Computed values

r2SCAN gives Cu$_{2}$Ge$_{2}$WSe$_{4}$S$_{4}$ (P$\bar{4}$2m) an E$_{form}$ of -0.41 eV/atom.

PBEsol gives Ti$_{2}$Te$_{3}$ (Cm) an E$_{form}$ of -0.75 eV/atom.

PBEsol predicts that AlPtSi (F$\bar{4}$3m) has an E$_{form}$ of -0.76 eV/atom.

r2SCAN+U gives Ga$_{3}$CuO$_{6}$ (Cm) an E$_{form}$ of -1.73 eV/atom.

HSEsol gives Th$_{3}$Sc$_{2}$N$_{6}$ (R$\bar{3}$c) an E$_{form}$ of -1.86 eV/atom.

r2SCAN+rVV10 gives Fe2TeO6 (P42/mnm) an E$_{form}$ of -1.49 eV/atom.

r2SCAN predicts that Na7O(O2)(PO4) (P213) has an E$_{form}$ of -1.77 eV/atom.

r2SCAN gives Al$_{16}$Pd$_{5}$Ni$_{2}$Sc$_{6}$ (I4/mmm) an E$_{form}$ of -0.73 eV/atom.

r2SCAN gives LaNi2Ir3 (P6/mmm) an E$_{form}$ of -0.45 eV/atom.

r2SCAN predicts that Mn5AlB6 (Pmmm) has an E$_{form}$ of -0.38 eV/atom.

HSE06 gives Mn$_{2}$Mg$_{7}$O$_{10}$ (C2) an E$_{form}$ of -2.52 eV/atom.

r2SCAN predicts that CdPb$_{2}$S$_{2}$F$_{2}$ (P4$_{2}$/nmc) has an E$_{form}$ of -1.46 eV/atom.